First-principles data

According to DFT-HSE06, silver-site copper (Cu$_{Ag}$) in LaAgMo$_2$O$_8$ (silver lanthanum double molybdate) (I$\bar{4}$) (site fraction 1/4) (remark: doubtful: it includes the strain energy of another functional's geometry) has a substitution energy E$_{sub}$ of 0.40 eV. According to DFT-r2SCAN, Ag substituting for Ir (6-fold site) in Mn4Ir7Ge6 (Im-3m) (1 in 14) (remark: not the ground state) has a substitution energy E$_{sub}$ of 2.52 eV. At the SevenNet-l3i5+D3(BJ) (machine-learned potential) level, indium-site zinc (Zn$_{In}$) in InTlK$_2$O$_4$ (P2/m) (site fraction 1/4) shows a substitution energy E$_{sub}$ of 1.60 eV. At the DFT-PBEsol level, hafnium-site cobalt (Co$_{Hf}$) in Hf$_2$Si (dihafnium silicide) (I4/mcm) (site fraction 1/16) shows a substitution energy E$_{sub}$ of 2.15 eV. At the rev-vdW-DF2 level, Y substituting for Sc in Sc4C3 (I-43d) (1 in 32) (remark: doubtful: it includes the strain energy of another functional's geometry) shows a substitution energy E$_{sub}$ of 0.76 eV. At the DFT (LDA) level, Ge substituting for Bi (8-fold site) in MgLa3Bi5 (P63/mcm) (1 in 20) (remark: doubtful: it includes the strain energy of another functional's geometry) shows a substitution energy E$_{sub}$ of 0.76 eV. At the WC level, Cd substituting for Pd in Sc4PdNi2Cu (R-3m) (1 in 4) (remark: doubtful: it includes the strain energy of another functional's geometry) shows a substitution energy E$_{sub}$ of 1.58 eV. According to DFT-HSE06, vanadium-site antimony (Sb$_{V}$) in VSrO$_3$ (P2$_1$/m) (site fraction 1/6) has a substitution energy E$_{sub}$ of 5.85 eV. At the DFT-PBEsol level, niobium-site tantalum (Ta$_{Nb}$) (next to 12 Co and 4 Nb) in Co$_8$Nb$_3$Ti (P3m1) (site fraction 1/9) shows a substitution energy E$_{sub}$ of -0.18 eV. At the DFT-r2SCAN level, sulfur-site nitrogen (N$_{S}$) in Ag$_2$AuS$_2$ (I4/mmm) (site fraction 1/10) (remark: doubtful: it includes the strain energy of another functional's geometry) shows a substitution energy E$_{sub}$ of 3.42 eV. According to vdW-DF-cx, titanium-site tin (Sn$_{Ti}$) in TiSi$_2$ (titanium disilicide) (P3$_2$12) (site fraction 1/9) (remark: doubtful: it includes the strain energy of another functional's geometry) has a substitution energy E$_{sub}$ of 3.92 eV. According to PET-OMAD-S (machine-learned potential), gold-site copper (Cu$_{Au}$) (5-fold site) in Ga$_4$Au$_3$IrLa$_2$ (C222) (site fraction 1/9) has a substitution energy E$_{sub}$ of 0.61 eV. According to MACE-MPA-0 (machine-learned potential), tungsten-site rhenium (Re$_{W}$) (site 3 of 3) in Al$_2$W$_5$C$_3$ (R$\bar{3}$m) (site fraction 1/20) has a substitution energy E$_{sub}$ of -0.02 eV. According to DFT-r2SCAN, Sc substituting for Ti in Ca2TiIr3 (P63/mmc) (1 in 6) has a substitution energy E$_{sub}$ of 0.20 eV. At the SevenNet-0 (machine-learned potential) level, platinum-site calcium (Ca$_{Pt}$) in AlCuPt$_2$ (P4/mmm) (site fraction 1/16) shows a substitution energy E$_{sub}$ of 0.74 eV. According to MACE-MPA-0 (machine-learned potential), iridium-site indium (In$_{Ir}$) in A15 IrMo$_3$ (site fraction 1/8) has a substitution energy E$_{sub}$ of 1.44 eV. At the DFT-r2SCAN level, cadmium-site indium (In$_{Cd}$) (site 2 of 2) in BiAlCd$_2$O$_6$ (R3) (site fraction 1/8) shows a substitution energy E$_{sub}$ of -1.02 eV. At the PET-OMat-S (machine-learned potential) level, platinum-site zirconium (Zr$_{Pt}$) in 1T-platinum(IV) selenide (site fraction 1/9) (remark: doubtful: it includes the strain energy of another functional's geometry) shows a substitution energy E$_{sub}$ of -1.64 eV. According to PET-MAD-S 1.6+D3(BJ) (machine-learned potential), Nb substituting for Zr in Mg2ZrTiN4 (P2/m) (1 in 4) has a substitution energy E$_{sub}$ of 1.19 eV. At the DFT-PBEsol level, indium-site zinc (Zn$_{In}$) (site 8 of 8) in GaIn$_4$Mg$_2$ (P1) (site fraction 1/16) shows a substitution energy E$_{sub}$ of 0.28 eV. According to DFT-r2SCAN, arsenic-site tin (Sn$_{As}$) (next to 2 Hf and 4 La) in HfLa$_4$As$_5$ (I4) (site fraction 1/15) has a substitution energy E$_{sub}$ of 2.08 eV. At the PET-OMat-S (machine-learned potential) level, nickel-site copper (Cu$_{Ni}$) in CaNiN (calcium nickel nitride) (P4$_2$/mmc) (site fraction 1/8) shows a substitution energy E$_{sub}$ of 0.61 eV. At the DFT-PBEsol level, Si substituting for In in La4InGa2 (R-3m) (1 in 4) shows a substitution energy E$_{sub}$ of -0.07 eV. According to DFT-HSE06, sulfur-site arsenic (As$_{S}$) (site 3 of 3) in CuLa$_3$SiS$_7$ (P6$_3$) (site fraction 1/28) has a substitution energy E$_{sub}$ of 2.80 eV.